DFT results

HSE06 on r²SCAN geometries gives Se_P at the P core of the 90° Shockley partial dislocation in InP [F4̄3m] (Burgers vector 1/6⟨112⟩, line along ⟨110⟩, glide plane (111), core structure: glide set, with the double-period reconstruction, one defect per 16.7 Å of line) (remark: the same calculation in r2SCAN missed its lab check in Si; includes the potential of a charged line, which depends on the cell) a defect–dislocation binding energy at E_F = E_V + 0.55 eV, positive for attraction of -0.15 eV and a defect–dislocation binding energy at E_F = E_V + 1.35 eV, positive for attraction of 0.97 eV.